Simulation summary

With HSE06+D3(BJ), we obtain for interstitial hydrogen close to the interface of a-HfO$_2$ on 1L WS$_2$ (ML WS$_2$, d = 0.4 Å from interface 2, coordinated by 1 O for q = +1 and by 1 Hf for q = -1) (remark: one site in one model; a metastable level; this method missed its lab check) a 0/-1 transition energy above the valence-band top of single-layer WS$_2$ of 1.37 eV, an E$_C$ − ε(0/-1) for monolayer WS$_2$ of 0.70 eV, a (0/-1) charge transition level above the VBM of amorphous HfO$_2$ of 2.72 eV and an E$_c$ − E(0/-1), amorphous HfO$_2$ of 2.83 eV.